Calculated properties

| Formula | Space group | Functional | Remark | Result |
|---|---|---|---|---|
| GaAlBP₃ | #156 | DFT (LDA) | - | mh* (harmonic average over directions) 0.273 m_e; Hill-averaged shear modulus GH 60.77 GPa; Young's modulus (Voigt–Reuss–Hill average) 152.7 GPa; single-crystal elastic constant C11 179.2 GPa; single-crystal elastic constant C12 56.17 GPa |
| strontium lanthanum tin oxide SrLa₂SnO₆ | #146 | DFT (PBEsol) | doubtful | mh* (harmonic average over directions) 1.671 m_e |
| indium aluminum gallium selenide In₂AlGaSe₄ | #8 | DFT (r2SCAN) | - | mh* (harmonic average over directions) 0.418 m_e; mixing enthalpy with respect to Cm InAlSe₂ and Cm InGaSe₂ 1.435 meV per atom |
| Mg₂Hg₂STe₃ | #25 | DFT (r2SCAN) | - | mh* (harmonic average over directions) 0.258 m_e |
| barium vanadium bismuth oxide BaVBiO₆ | #149 | r2SCAN+D3(BJ) | doubtful | mh* (harmonic average over directions) 2.137 m_e |
| CdAl2GeSbAs3 | Cm | DFT (r2SCAN) | - | mh* (harmonic average over directions) 0.175 m_e; ω_max(Γ) of the simulation cell 343.9 cm-1 |
| rubidium aluminum hydride Rb₂AlH₅ | #123 | WC | - | mh* (harmonic average over directions) 0.891 m_e |
| potassium silver cadmium sulfide KAgCdS₂ | #13 | DFT (r2SCAN) | - | mh* (harmonic average over directions) 1.045 m_e |
| CaPbSO₆ | #149 | DFT (r2SCAN) | doubtful | mh* (harmonic average over directions) 4.779 m_e |
| Ac4N2TeSeI2 | Cm | mBEEF | - | mh* (harmonic average over directions) 1.841 m_e |
| RbGeP | R3m | DFT (PBEsol) | - | mh* (harmonic average over directions) 0.233 m_e; Hill-averaged shear modulus GH 25.86 GPa; Young's modulus (Voigt–Reuss–Hill average) 63.25 GPa; single-crystal elastic constant C11 80.82 GPa; single-crystal elastic constant C12 21.53 GPa |
| barium lead iodide BaPb₂I₆ | #166 | r2SCAN+rVV10 | - | mh* (harmonic average over directions) 1.994 m_e |
| scandium indium selenide ScInSe₂ | #166 | DFT (r2SCAN) | - | mh* (harmonic average over directions) 0.207 m_e; Hill-averaged shear modulus GH 26.63 GPa; Young's modulus (Voigt–Reuss–Hill average) 66.83 GPa; single-crystal elastic constant C11 84.60 GPa; single-crystal elastic constant C12 23.13 GPa |
| SrPb2O2I2 | C2/m | r2SCAN+rVV10 | - | mh* (harmonic average over directions) 1.931 m_e |
| B₃NP₂ | #44 | HLE17 | - | mh* (harmonic average over directions) 0.339 m_e |
| silver lithium rhodium hydride Ag₂LiRhH₆ | #225 | DFT (PBEsol) | - | mh* (harmonic average over directions) 1.008 m_e; Hill-averaged shear modulus GH 16.57 GPa; Young's modulus (Voigt–Reuss–Hill average) 46.53 GPa; single-crystal elastic constant C11 112.2 GPa; single-crystal elastic constant C12 64.94 GPa; single-crystal elastic constant C44 13.02 GPa |